VPd4Cu3 in Im-3m by r²SCAN → modulus of rigidity 45 GPa, Young's modulus E 125 GPa
Mn2MoO6 in Cm by r2SCAN+U → modulus of rigidity 36 GPa, Young's modulus E 94 GPa
MnGeSiO6 in Pmn2_1 by r2SCAN+U → modulus of rigidity 164 GPa, Young's modulus E 410 GPa
PBrO4 in I-4 by r²SCAN → modulus of rigidity 35 GPa, Young's modulus E 87 GPa